DFT results

[r2SCAN+rVV10] (101)-oriented alpha-cristobalite SiO2 with 4.9 Q3 Si-OH surface sites per nm², band of the torsion of OH bonded to Si (one mode per cell) at the reacting site before the step Hf-O-H* + SiMe3(NMe2) → Hf-O-SiMe3* + HNMe2 (earlier: HfCl4 binds at O-H and loses Cl as HCl, then H2O replaces the grafted group's Cl with OH, releasing HCl (three times)), computational cell 1.6 nm² in area (remark: such values missed their lab check in r2SCAN+rVV10): ν̃_harm = 814 cm-1
[optB88-vdW//rev-vdW-DF2] the reaction Al(CH3)3* → Al(CH3)2* + CH3* on Rh(211) precovered with 5.6 Cl per nm², 1.07 nm² cell (remark: the same calculation in rev-vdW-DF2 missed its lab check on clean surfaces' barriers; the saddle has no imaginary mode on a rigid slab; the layer rearranges into a higher form than its reference, and a lower one may exist): transition-state energy referenced to the vapor-phase reactant = -1.58 eV
[DFT-HSE06] w-AlN, complex formed by substitutional Li on the Al site and substitutional B on the Al site, charge 0, spin 1, about C1 symmetry, nucleus: Al with 4 N at 1.87 to 1.91 Å, 4.57 Å from the atom with the most spin (remark: the isotropic part lacks core polarization): aluminum-27 A-tensor principal value closest to zero = -11.9 MHz, intermediate-magnitude principal value of the ²⁷Al hyperfine tensor = -13.2 MHz, principal ²⁷Al hyperfine coupling of largest magnitude = -13.6 MHz
[LC-ωPBE-D3(BJ)/SMD//B3LYP-D4] the aqueous cleavage of the Si-N bond of Si(NHSiH3)(OH)2-NHSiH3 (a cluster model of silicon nitride) by H2F3⁻, 3 further explicit waters, etchant at 1 mol/L, associative path (remark: this method missed its lab check; the change with temperature is unreliable; ωB97M-V's Si-N barriers are far below those from measured etch rates): decadic logarithm of the Eyring–Polanyi rate per bond in s⁻¹ at 80 °C with etchant at 1 mol dm⁻³ = 2.6
[r2SCAN+rVV10] adsorbate-free Ru(0001), band of the W-F stretch of F bonded to Ru and W (mixed with the skeletal bend at W bonded to five F and three Ru; the lower in wavenumber of 2 such; one mode per cell) at the reacting site after the step WF6 → WF5* + F*, computational cell 1.0 nm² in area (remark: such values missed their lab check in r2SCAN+rVV10; the product may have lower forms): ν̃_harm = 372 cm-1
[DFT-HSE06] monoclinic HfO2 (P21/c), complex formed by substitutional Sn on the Hf site and substitutional C on the O site, charge -1, spin 1/2, on the O site with 4 Hf at a mean 2.20 Å, about C1 symmetry, nucleus: O with 3 Hf at 2.08 to 2.14 Å, 2.68 Å from the atom with the most spin (remark: this charge is never the stable one): Fermi contact hyperfine coupling a_iso of ¹⁷O = -14.0 MHz, ¹⁷O anisotropic HFCC A_aniso (A∥ = A_iso + 2A_aniso) = -7.25 MHz, e²qQ/h for ¹⁷O = 1.59 MHz, η_EFG = 0.60, site spin magnetisation (Voronoi-cell integration) = 0.044 electrons, net s-electron spin within the atom's projector augmented-wave sphere = 0.002 electrons
[r2SCAN ΔSCF] C-type Sc2O3, complex formed by interstitial H and substitutional N on the O site, charge 0, atom: Sc with 5 O at 2.11 to 2.14 Å, 1 N at 2.14 Å and 1 H at 2.18 Å, 2.1 Å from the defect (remark: such values missed their lab check, which had only other elements): ΔE_B(Sc 2p) relative to the same site in the perfect lattice = -0.35 eV, Sc 2p XPS chemical shift vs. the mean of all scandium sites in the defect-free crystal = -0.38 eV, initial-state contribution to the Sc 2p core-level shift relative to the same site in the perfect crystal = -0.23 eV, final-state term of the Sc 2p CLS (referenced to the equivalent site in the defect-free bulk) = -0.12 eV
[DD-PBE0 on HSE06 geometries] 3C-SiC (F-43m), complex formed by substitutional B on the C site and substitutional B on the C site, 3C polytype, charge +1, spin 1/2, about Cs symmetry, nucleus: C with 4 Si at 1.84 to 1.91 Å, 3.14 Å from the atom with the most spin (remark: probably depends on the cell's size): isotropic HFCC for ¹³C = 3.52 MHz, anisotropic ¹³C HFC A_aniso (A∥ = A_iso + 2A_aniso) = 4.41 MHz, site spin magnetisation (Voronoi-cell integration) = 0.036 electrons
[DFT-r2SCAN] a-In-Ga-O (cation ratio In:Ga = 2:1), Ga atom (bonded to 5 O; 3.49 Å from the defect) at interstitial H (charge -1; as a hydroxyl; nearest metals In at 2.6 Å, In at 2.8 Å, In at 2.8 Å, In at 2.8 Å and Ga at 2.8 Å) (remark: such values missed their lab check; a learned potential made the glass; metals trap two of the electrons, and in HSE06 such forms are almost never as stable as charge +1; includes a lasting rearrangement of the glass): ⁷¹Ga quadrupolar coupling constant C_Q = -22.4 MHz, quadrupolar asymmetry = 0.27
[DFT-HSE06] beta-Ga2O3 (C2/m), S on O's site next to a vacancy of Ga, charge 0, spin 1/2, on the Ga site with 4 O at a mean 1.84 Å and the O site with 3 Ga at a mean 1.87 Å, about C1 symmetry, nucleus: S with 1 O at 1.60 Å and 1 Ga at 2.30 Å, part of the defect and with the most spin (remark: a lower, rearranged state exists): site spin magnetisation (Voronoi-cell integration) = 0.558 electrons, net s-electron spin within the atom's projector augmented-wave sphere = 0.031 electrons, p contribution to the site's PAW-sphere spin magnetisation = 0.364 electrons, N_d↑ − N_d↓ in the atom's PAW sphere = 0.004 electrons
[optB88-vdW//rev-vdW-DF2] the reaction Si3H8* → SiH3SiH2SiH2* + H* on Co/Si-terminated CoSi(100) precovered with 13.7 Si per nm², 1.17 nm² cell (remark: the same calculation in rev-vdW-DF2 missed its lab check on clean surfaces' barriers; it binds differently on the clean surface; the clean surface's value is doubtful): transition-state energy relative to that on the clean surface, both referenced to the gas phase = 3.02 eV
[r2SCAN on HSE06 geometries] zinc-blende SiGe (F-43m), S on Si's site, an ordered alloy, charge +1, spin 1/2, about Td symmetry, nucleus: S with 4 Ge at 2.51 Å, part of the defect, 2.51 Å from the atom with the most spin: e²Qq/h of ³³S = 0.00 MHz, site spin magnetisation (Voronoi-cell integration) = 0.047 electrons
[r2SCAN on r2SCAN+rVV10 geometries] non-crystalline GeSe2, one triplet O2 molecule, lowest-energy interstitial site of one cell, centre 3.32 Å from the nearest pristine host atom, shortest contact with the host O···Se 3.17 Å (remark: not checked against measurements; a learned potential made the glass; the search can miss sites where the gas takes an electron or reacts): insertion energy (from the gas phase, negative when bound) = -0.01 eV
[LAK ΔSCF on r2SCAN geometries] a-Ga-Zn-O (cation ratio Ga:Zn = 1:1), O atom (of a hydroxyl; neighbours Ga at 1.91 Å (which has 4 O), Zn at 2.03 Å (4 O), Zn at 2.12 Å (4 O); H at 1.027 Å; 1.03 Å from the defect) at interstitial H (charge -1; as a hydroxyl; nearest metals Zn at 2.5 Å, Ga at 2.5 Å, Zn at 2.5 Å, Ga at 2.6 Å and Ga at 3.0 Å) (remark: a learned potential made the glass; metals trap two of the electrons; includes a lasting rearrangement of the glass; without the cell's charged background, about 0.2 eV higher per unit of positive charge): ΔBE(O 1s) relative to the O mean in the defect-free film = 1.69 eV
[DFT-r2SCAN] interstitially incorporated Mg in amorphous La2O3, charge state +2, averaged over the lowest-energy site in each cell (remark: this method missed its lab check; a learned potential made the glass): distance between Mg and the closest atom = 1.97 Å
[LAK on r2SCAN geometries] GaSb:Si (F-43m, N_Si = 2.7×10²⁰ cm⁻³, 1.56% of Sb sites), non-SOC calculation, ordered array of charge-neutral dopants, undoped r2SCAN+rVV10 cell parameters (remark: not checked against measurements): E_VBM − E_F = 0.162 eV, conduction band minimum relative to the Fermi level = 0.918 eV